Calculated properties

GaIn4P4Sb [Imm2] (pressure: 4.5 GPa) was studied in PET-MAD-S 1.6 (machine-learned potential), where its lowest optical phonon frequency at Γ (imaginary shown as negative) equals 30.05 cm^-1.
Within WC, Ba2Bi2Cd [Cmc21] is found to have a lowest optical phonon frequency at Γ (imaginary shown as negative) of 40.49 cm^-1.
Within PBEsol, Hg2GeSiAs4 [I-4] is found to have a lowest optical phonon frequency at Γ (imaginary shown as negative) of 24.24 cm^-1.
Pb4SSeTe2 [R3m] was studied in PBEsol, where its lowest optical phonon frequency at Γ (imaginary shown as negative) equals 34.76 cm^-1.
Within PBEsol, NaScSe2 [R-3m] is found to have a lowest optical phonon frequency at Γ (imaginary shown as negative) of 129.2 cm^-1, a lattice thermal conductivity (κ_xx + κ_yy + κ_zz)/3 at 300 K of 4.557 W/m·K, a κ_L perpendicular to c at 300 K of 5.561 W/m·K, a lattice thermal conductivity in the c direction at 300 K of 2.550 W/m·K and an isotopically pure lattice thermal conductivity κ_pure at 300 K, averaged over x, y and z of 4.653 W/m·K.
lithium niobate-type zinc metagermanate (applied [1-100]–[11-20] shear of +5.4%) was studied in PBEsol, where its lowest optical phonon frequency at Γ (imaginary shown as negative) equals 122.4 cm^-1, its average electronic part of the relative permittivity equals 4.862 and its n_avg (long-wavelength limit, mean over directions) equals 2.205.
LaO6PoRh [P312] was studied in HSE06, where its lowest optical phonon frequency at Γ (imaginary shown as negative) equals 118.0 cm^-1.
CoSiTi [P4/nmm] (pressure: 5 GPa) was studied in LDA, where its lowest optical phonon frequency at Γ (imaginary shown as negative) equals 176.9 cm^-1.
Within vdW-DF-C09, H6INa [R-3m] is found to have a lowest optical phonon frequency at Γ (imaginary shown as negative) of -150.9 cm^-1.
GaIn3Se4 [R3m] (under biaxial strain of -1.5% in the (0001) plane) was studied in r²SCAN+D3(BJ), where its lowest optical phonon frequency at Γ (imaginary shown as negative) equals 16.77 cm^-1.
Within r2SCAN, In2P4SnZn [I-42m] is found to have a lowest optical phonon frequency at Γ (imaginary shown as negative) of 76.84 cm^-1, a lattice thermal conductivity (κ_xx + κ_yy + κ_zz)/3 at 300 K of 38.29 W/m·K, a κ_L perpendicular to c at 300 K of 38.08 W/m·K, a lattice thermal conductivity in the c direction at 300 K of 38.71 W/m·K and an isotopically pure lattice thermal conductivity κ_pure at 300 K, averaged over x, y and z of 41.05 W/m·K.
Within PBEsol, MgHg2Zn3Te6 [P3m1] is found to have a lowest optical phonon frequency at Γ (imaginary shown as negative) of 16.44 cm^-1, a lattice thermal conductivity (κ_xx + κ_yy + κ_zz)/3 at 300 K of 1.902 W/m·K, a κ_L perpendicular to c at 300 K of 2.255 W/m·K and an isotopically pure lattice thermal conductivity κ_pure at 300 K, averaged over x, y and z of 1.927 W/m·K.
SSeTeZn3 [Imm2] was studied in r2SCAN, where its lowest optical phonon frequency at Γ (imaginary shown as negative) equals 59.03 cm^-1, its lattice thermal conductivity (κ_xx + κ_yy + κ_zz)/3 at 300 K equals 12.12 W/m·K and its isotopically pure lattice thermal conductivity κ_pure at 300 K, averaged over x, y and z equals 12.63 W/m·K.
As4BePbSiZn [I-4] was studied in MACE-MPA-0 (machine-learned potential), where its lowest optical phonon frequency at Γ (imaginary shown as negative) equals 67.55 cm^-1.
2H-AlAuO2 was studied in PBEsol, where its lowest optical phonon frequency at Γ (imaginary shown as negative) equals 58.30 cm^-1.
IrLiNiZr [F-43m] was studied in PBEsol, where its lowest optical phonon frequency at Γ (imaginary shown as negative) equals 144.0 cm^-1.
Within rev-vdW-DF2, Pd2PtSc [P4/mmm] (pressure: 15 GPa) is found to have a lowest optical phonon frequency at Γ (imaginary shown as negative) of 146.1 cm^-1.
CuCN (copper(I) cyanide) [R3m] was studied in r²SCAN+D3(BJ) (remark: doubtful: it relaxed to a cell whose proportions differ from the given one's by over 8%), where its lowest optical phonon frequency at Γ (imaginary shown as negative) equals 171.5 cm^-1.
Within PBEsol, As4BeGe2Zn [I-4] (+0.5% axial strain in the [110] direction) is found to have a lowest optical phonon frequency at Γ (imaginary shown as negative) of 81.03 cm^-1.
Cd4S3Te [Cm] (-1.5% uniaxial strain along [100]) was studied in HSE06, where its lowest optical phonon frequency at Γ (imaginary shown as negative) equals 34.13 cm^-1.
RbAgSe [P4/nmm] was studied in LDA, where its lowest optical phonon frequency at Γ (imaginary shown as negative) equals 26.45 cm^-1.
Within r2SCAN, LiYTe2 [I41/amd] is found to have a lowest optical phonon frequency at Γ (imaginary shown as negative) of 52.44 cm^-1.
Li2O (lithium oxide) [Fm-3m] (+1% axial strain in the [001] direction) was studied in PBEsol, where its lowest optical phonon frequency at Γ (imaginary shown as negative) equals 444.1 cm^-1, its lattice thermal conductivity (κ_xx + κ_yy + κ_zz)/3 at 300 K equals 19.51 W/m·K, its κ_L perpendicular to c at 300 K equals 19.38 W/m·K, its lattice thermal conductivity in the c direction at 300 K equals 19.75 W/m·K and its isotopically pure lattice thermal conductivity κ_pure at 300 K, averaged over x, y and z equals 20.11 W/m·K.
Within SOGGA11, BiBrCa4Te2 [I4/mmm] (pressure: 2 GPa) is found to have a lowest optical phonon frequency at Γ (imaginary shown as negative) of 45.03 cm^-1.